First-principles data

| Crystal | Space group | System | Functional | Remark | Result |
|---|---|---|---|---|---|
| monoclinic CaZn2P | Cm, monoclinic | on the lattice of CaAu2P | HISS | - | D(E) averaged from about 0.2 eV below to about 0.2 eV above EF 0.303 states/eV per atom; mean magnitude of the group velocity on the Fermi surface 6.453 10⁵ m/s |
| Pb4CdTe2Se3 | Cm | - | DFT (r2SCAN) | - | mass per unit volume 7.685 g/cm3; average nearest-neighbour interatomic distance 2.909 Å; cell parameter a 13.82 Å; unit-cell edge length b 6.237 Å; lattice constant c 9.852 Å; β angle of the conventional unit cell 133.2 degrees |
| tetragonal HfPtPdZn | I-4m2, tetragonal | - | r2SCAN+rVV10 | - | computed bandgap 0.00 eV |
| tetragonal strontium disulfide | I4/mcm, tetragonal | at 3 GPa | HSE12 | - | computed Eg (direct) 3.219 eV |
| Ba2Fe2Rh2As3P | C2 | - | hybrid DFT (HSE06) | - | D(E) averaged from about 0.2 eV below to about 0.2 eV above EF 0.319 states/eV per atom |
| OsSi4P4 | P1 | - | DFT (PBEsol) | - | average volume per atom 16.7 Å³/atom |
| orthorhombic BaPtAlSn2 | Imm2, orthorhombic | - | DFT (LDA) | doubtful: it includes the strain energy of another functional's geometry | E_f -0.74 eV per atom |
| tetragonal Ti4ZrRh | P4/mmm, tetragonal | - | DFT (r2SCAN) | - | mass per unit volume 6.170 g/cm3; average nearest-neighbour interatomic distance 2.778 Å; cell parameter a 3.037 Å; lattice constant c 11.25 Å; average first-shell bond length around the Ti site 2.920 Å |
| trigonal GaAl5N6 | P31m, trigonal | - | DFT (PBEsol) | - | harmonic average of the effective mass of holes over crystal directions 0.678 m₀; polycrystalline shear modulus in the Voigt-Reuss-Hill approximation 116.8 GPa; Young's modulus (Voigt–Reuss–Hill average) 292.9 GPa; elastic stiffness coefficient c11 371.8 GPa; elastic stiffness coefficient c12 134.6 GPa |
| tetragonal Zn4S3Te | I-42m, tetragonal | - | MACE-MPA-0+D3(BJ) (machine-learned potential) | - | polycrystalline shear modulus in the Voigt-Reuss-Hill approximation 26.96 GPa; Young's modulus (Voigt–Reuss–Hill average) 71.47 GPa; elastic stiffness coefficient c11 89.39 GPa; elastic stiffness coefficient c12 57.10 GPa; elastic stiffness coefficient c13 59.03 GPa; elastic stiffness coefficient c33 85.69 GPa |
| rhombohedral BaTa2As2O11 | R-3m, rhombohedral | - | MS0 | - | E_f -2.38 eV per atom |
| trigonal RbLiZnF6 | P312, trigonal | -1.5% uniaxial strain along [0001] | hybrid DFT (HSE06) | - | average volume per atom 15.8 Å³/atom |